Calculations on a capacitor at V = 0 (film: wurtzite Al₀.₆₇Sc₀.₃₃N (0001), both electrodes: TiN (111) with Ti termination) (10 cation planes thick, ordered alloy with zigzag chains of the rarer cation, rock-salt TiN strained to fit the film, abrupt single-domain model, at the interface that the polarization points toward) with r²SCAN+rVV10 (remark: not checked against measurements; the electrode is strained by up to 5.6%) yield a distance from the film's outermost cations to the electrode's first plane of 2.60 Å, a buckling of the electrode's first plane of 0.21 Å, a Bader charge of the nearer half of the electrode of 0.01 e/nm², a mean Bader charge of the film's outermost N of -2.23 e and a greatest height of the film's N beyond its outermost cations of -0.51 Å.